anisotropic Eliashberg theory in PBEsol run on TlAg2Ca [Pmma, orthorhombic] finished: superconducting temperature by anisotropic Eliashberg theory = 0.2 K
anisotropic Eliashberg theory in PBEsol run on Bi2Th [P4/nmm, tetragonal] finished: superconducting temperature by anisotropic Eliashberg theory = 0.0 K
anisotropic Eliashberg theory in PBEsol run on milotaite (PdSbSe) finished: superconducting temperature by anisotropic Eliashberg theory = 0.2 K [experiment: PdSbSe (pyrite type, Pa-3): superconducting temperature 1 K]
anisotropic Eliashberg theory in PBEsol run on LiAu3 [Pm-3m] finished: superconducting temperature by anisotropic Eliashberg theory = 0.0 K
anisotropic Eliashberg theory in PBEsol run on ThCr2Si2-type Ru2BaAs2 [I4/mmm, tetragonal] finished: superconducting temperature by anisotropic Eliashberg theory = 0.0 K
anisotropic Eliashberg theory in PBEsol run on In3Ni2 [P-3m1, trigonal] finished: superconducting temperature by anisotropic Eliashberg theory = 0.0 K
anisotropic Eliashberg theory in PBEsol run on IrO2 [P42/mnm] finished: superconducting temperature by anisotropic Eliashberg theory = 0.0 K
anisotropic Eliashberg theory in PBEsol run on RhHfSi [Pnma, orthorhombic] finished: superconducting temperature by anisotropic Eliashberg theory = 2.8 K